DFT results

the aqueous equilibrium [CrF2(H2O)4]⁺ + F⁻ ⇌ [CrF3(H2O)3] + H2O by r2SCAN-D4/SMD//B3LYP-D4 with no outer waters (remark: the same calculation in ωB97M-V/SMD missed its lab check; the method's mean absolute error on like measurements is 8.8 log units; a structure keeps a stray imaginary mode) → log10 of the binding constant at 25 °C 18.4
[Ni(H2O)6]²⁺ + C5H5N ⇌ [Ni(C5H5N)(H2O)5]²⁺ + H2O in water, ligand, in any protonation state: pyridine by ωB97M-V/SMD//B3LYP-D4 with no outer waters (remark: this method missed its lab check; the method's mean absolute error on like measurements is 8.1 log units) → log10 of the binding constant at 25 °C 3.3, standard Gibbs energy of reaction at 25 °C -18.8 kJ/mol
reaction of [Ru(H2O)6]²⁺ with C3H3N2⁻ in water to give [Ru(C3H4N2)(OH)(H2O)4]⁺ and H2O, ligand, in any protonation state: imidazole by PBE0-D3(BJ)/SMD//B3LYP-D4 with 12 explicit outer waters (remark: the same calculation in ωB97M-V/SMD missed its lab check; the method's mean absolute error on like measurements is 2.2 log units; a structure keeps a stray imaginary mode) → log10 of the binding constant at 25 °C 19.3
ligand exchange reaction [SnCl(H2O)3]⁺ + Cl⁻ → [SnCl2(H2O)2] + H2O in water by ωB97M-V/C-PCM//B3LYP-D4 with no outer waters (remark: the same calculation in ωB97M-V/SMD missed its lab check) → log10 of the binding constant at 25 °C 9.6